Simulation summary

PBE gives 1T-HfS2 (#164) (+3% biaxial strain in the (0001) plane) (remark: doubtful) an electron band mass of 0.73 m_e.

vdW-DF-cx gives Al4In7GaN12 (#156) an electron band mass of 0.09 m_e.

SCAN gives HfZrO4 (Pc) (+0.8% uniaxial strain along [010]) (remark: doubtful) an electron band mass of 1.97 m_e.

PBEsol predicts that ZrGeO4 (#119) has an electron band mass of 0.59 m_e.

r2SCAN+D3(BJ) gives rock-salt RbBr (-3% uniaxial strain along [001], other dimensions held) an electron band mass of 0.38 m_e.

PBEsol gives MgTaNbO6 (#113) (+3% biaxial strain in the (100) plane, other dimensions held) (remark: doubtful) an electron band mass of 1.71 m_e.

r2SCAN predicts that cubic perovskite PbSnO3 (#221) has an electron band mass of 0.27 m_e.

PBEsol+D3(BJ)-ATM predicts that zinc-blende BeS (#216) (remark: doubtful: the result may have an error that comes from the set-up or the analysis) has an electron band mass of 0.35 m_e.

r2SCAN gives In3Al2As3P2 (#160) an electron band mass of 0.09 m_e.

rev-vdW-DF2 gives ScGe2SbS5 (#156) (remark: doubtful) an electron band mass of 0.77 m_e.

PBEsol gives Zn4SnSiO8 (#12) (on the lattice of Cd4SnSiO8) an electron band mass of 0.18 m_e.

vdW-DF-C09 predicts that In2MoO6 (#162) (remark: doubtful) has an electron band mass of 1.06 m_e.

PBE gives ordered GeS0.25Se0.75 (#6) an electron band mass of 0.24 m_e.

r2SCAN+rVV10 gives SnGeSeTe (#26) an electron band mass of 0.23 m_e.

LAK predicts that InAlN2 (Cm) (+3.6% uniaxial strain along [010], other dimensions held) has an electron band mass of 0.21 m_e.

GLLB-SC gives TaVSe5 (#6) (+2% biaxial strain in the (001) plane) an electron band mass of 1.83 m_e.